First-principles data

crystal & space group & functional & atomic volume [Å^3/atom] \\
\hline
Mg2La4HgSn & Pmmm & DFT-LDA & 28.9 \\
Ta2VRu5 & Pbam & DFT (PBEsol) & 14.4 \\
Na6H2ClF3 & Cm, No. 8 & HSE06 hybrid DFT & 14.7 \\
MoW3S6 & Pm, No. 6 & DFT (PBEsol) & 16.0 \\
ScAuSnS2Se & Cmcm, No. 63 & PET-MAD-S 1.6 (machine-learned potential) & 23.1 \\
Ni6CoPt & P-6m2, No. 187 & r2SCAN meta-GGA & 11.3 \\
RuNi3Pt2 & Amm2, No. 38 & r2SCAN meta-GGA & 13.0 \\
Zr3Nb2N5 & C2/m & PET-MAD-S 1.6 (machine-learned potential) & 11.7 \\
GeSiC & I4_1md, No. 109 & PET-OMat-S (machine-learned potential) & 14.3 \\
GaAlAsSb & Cm, No. 8 & PET-MAD-S 1.6 (machine-learned potential) & 21.1 \\
W2Mo13 & P-1, No. 2 & EAM (force field) & 15.7 \\
Zr4ZnIn & C2/m, No. 12 & DFT (PBEsol) & 20.6 \\